Computed values

Q: What does transition-state theory on optB88-vdW//r²SCAN+rVV10 give for the reaction [C6H6N]* + Hf(NO3)4 → NO3* + [C6H6N]Hf(NO3)3 at a full inhibitor layer of aniline (bound by aniline + OH* → C6H6N* + H2O; 4.2 per nm²) on amorphous HfO2 with 6.7 OH per nm² (1.19 nm² cell, gas at 10 Pa) (remark: not checked against measurements; from a constrained structure, not a true saddle; one patch of a glass that a learned potential made; the true top may be higher; with estimated vibrations)?
A: The log10 of the net rate per site in s⁻¹ at 150 °C, for this reaction in the absence of competing ones is -14.0, the log10 of the net rate per site in s⁻¹ at 250 °C, for this reaction in the absence of competing ones is -12.0 and the log10 of the net rate per site in s⁻¹ at 350 °C, for this reaction in the absence of competing ones is -10.7.